DFT results

* SrCd₂N₂ [P-3m1]: HSEsol cell volume per atom 16.0 Å³/atom